We ran PBEsol on rescaled r2SCAN geometries on the Mn-Mn pair (Mn on Ru's site) in Ru (P63/mmc) (96-site supercell, 2.71 Å apart, on lattice sites 2.71 Å apart, sharing 4 host neighbours, antiparallel moments) (remark: the same calculation in r2SCAN missed its lab check on indium's pairs in Cu and Ag; the functionals find different magnetic states) and found that its binding energy (positive if they attract) is -0.035 eV.
We ran RPBE on rescaled r2SCAN geometries on the Pt-O pair (Pt on Ni's site and O off-centre on a vacant Ni site) in NiSi (Pnma) (MnP type structure, 96-site supercell) (remark: not checked against measurements; may include binding to the vacancy beside O; the interaction reaches far, so further shells and periodic images may matter) and found that its binding energy (of the most stable configuration found, positive if they attract) is 0.126 eV.
When the C-N pair (interstitial C and interstitial N) in Rh (Fm-3m) (108-site supercell, 4.67 Å apart, sharing no host neighbours, C beside 6 Rh, N beside 6 Rh) is calculated with PBEsol on rescaled r2SCAN geometries (remark: not checked against measurements), the binding energy (positive if they attract) is -0.027 eV.
When the Ni_Cu–F_Cu defect pair in Cu (Fm$\bar{3}$m) (pair at r = 4.33 Å, sites 4.37 Å apart in the undistorted lattice, 1 matrix atom neighbouring both, periodic cell of 108 sites) is calculated with r2SCAN (remark: this method missed its lab check on indium's pairs in Cu and Ag), the binding energy (positive if they attract) is -0.001 eV.